Simulation summary

## monoclinic hafnium(IV) oxide (P2_1/c), V_O, charge +2, on the O site with 3 Hf at 2.04 to 2.14 Å
r2SCAN results
remark: such values missed their lab check
initial-state O 1s binding-energy shift from the perfect crystal (one atom 4.2 Å from the defect's centre): 0.61 eV
initial-state O 1s binding-energy shift from the perfect crystal (one atom 4.3 Å from the defect's centre): 0.78 eV

## α-aluminum(III) oxide, O_i, charge 0
r2SCAN results
remark: such values missed their lab check
initial-state O 1s binding-energy shift from the perfect crystal (one atom 2.6 Å from the defect's centre, the lower in value of 2 sorts there): 0.00 eV
initial-state O 1s binding-energy shift from the perfect crystal (one atom 2.6 Å from the defect's centre, the higher in value of 2 sorts there): 0.19 eV
initial-state O 1s binding-energy shift from the perfect crystal (one atom 2.8 Å from the defect's centre): 0.19 eV
initial-state O 1s binding-energy shift from the perfect crystal (one atom 3.0 Å from the defect's centre): 0.04 eV
initial-state O 1s binding-energy shift from the perfect crystal (one atom 3.2 Å from the defect's centre): -0.15 eV

## alpha-quartz SiO2 (P3221), Mg on Si's site next to Mg on Si's site, charge 0
r2SCAN results
remark: such values missed their lab check
initial-state O 1s binding-energy shift from the perfect crystal (one atom 2.8 Å from the defect's centre): 2.05 eV
initial-state Si 2p binding-energy shift from the perfect crystal (one atom 3.5 Å from the defect's centre): -0.47 eV
initial-state Si 2p binding-energy shift from the perfect crystal (one atom 3.7 Å from the defect's centre): -1.25 eV
initial-state Si 2p binding-energy shift from the perfect crystal (one atom 3.8 Å from the defect's centre): 0.40 eV
initial-state O 1s binding-energy shift from the perfect crystal (one atom 3.8 Å from the defect's centre): -0.13 eV
initial-state O 1s binding-energy shift from the perfect crystal (one atom 4.3 Å from the defect's centre): 0.09 eV

## bixbyite diindium trioxide, Zn_In-F_O, charge 0, on the In site with 6 O at 2.13 to 2.23 Å
r2SCAN results
remark: such values missed their lab check
initial-state O 1s binding-energy shift from the perfect crystal (one atom 2.2 Å from the defect's centre, the lower in value of 2 sorts there): -0.16 eV
initial-state O 1s binding-energy shift from the perfect crystal (one atom 2.2 Å from the defect's centre, the higher in value of 2 sorts there): -0.10 eV
initial-state O 1s binding-energy shift from the perfect crystal (one atom 2.4 Å from the defect's centre): -0.24 eV
initial-state O 1s binding-energy shift from the perfect crystal (one atom 2.7 Å from the defect's centre): -0.28 eV
initial-state O 1s binding-energy shift from the perfect crystal (one atom 3.1 Å from the defect's centre): -0.19 eV
initial-state O 1s binding-energy shift from the perfect crystal (one atom 3.2 Å from the defect's centre): 0.18 eV

## indium gallium zinc oxide (P2/m), F_i-Mg_Zn, Ga and Zn ordered in rows, charge -1
r2SCAN results
remark: such values missed their lab check
initial-state O 1s binding-energy shift from the perfect crystal (mean over 2 atoms 3.1 Å from the defect's centre, the higher in value of 2 sorts there): -0.43 eV
initial-state O 1s binding-energy shift from the perfect crystal (mean over 2 atoms 4.4 Å from the defect's centre): -0.57 eV
initial-state O 1s binding-energy shift from the perfect crystal (one atom 5.5 Å from the defect's centre): -0.57 eV

## monoclinic ZrO2 (P21/c), Mg on Zr's site, charge -2
r2SCAN results
remark: such values missed their lab check
initial-state O 1s binding-energy shift from the perfect crystal (one atom 2.5 Å from the defect's centre): -0.81 eV
initial-state O 1s binding-energy shift from the perfect crystal (one atom 3.7 Å from the defect's centre): -0.33 eV

## hafnium zirconate (Pc), O_i-H_i, polar orthorhombic phase, Hf and Zr in alternate (001) planes, charge +1, on the O site with 2 Zr at 2.04 to 2.16 Å and 1 Hf at 2.13 Å
r2SCAN results
remark: such values missed their lab check
initial-state O 1s binding-energy shift from the perfect crystal (one atom 4.9 Å from the defect's centre): 0.32 eV

## zinc monoxide, Sn_Zn-Mg_Zn, charge +2
r2SCAN results
remark: such values missed their lab check
initial-state O 1s binding-energy shift from the perfect crystal (one atom 1.2 Å from the defect's centre): 1.81 eV
initial-state O 1s binding-energy shift from the perfect crystal (one atom 2.0 Å from the defect's centre): 0.79 eV
initial-state O 1s binding-energy shift from the perfect crystal (mean over 2 atoms 2.6 Å from the defect's centre): 1.88 eV
initial-state O 1s binding-energy shift from the perfect crystal (mean over 2 atoms 3.1 Å from the defect's centre): 0.41 eV
initial-state O 1s binding-energy shift from the perfect crystal (one atom 3.4 Å from the defect's centre): 1.86 eV
initial-state O 1s binding-energy shift from the perfect crystal (one atom 4.5 Å from the defect's centre): 0.63 eV